DFT-PBEsol run on Mo5TiGe2 (space group P-4m2), at 12 GPa finished: volume per atom = 14 Å^3/atom
DFT (r2SCAN) run on Ca2TaN3 (space group C2/m) finished: volume per atom = 13 Å^3/atom
DFT-PBEsol run on Sr5CaO6 (space group C2/m), -2% biaxial strain in the (010) plane finished: volume per atom = 16 Å^3/atom
DFT-PBEsol run on TiAl3Cu12 (space group Fmm2), +0.5% uniaxial strain along [100] finished: volume per atom = 12 Å^3/atom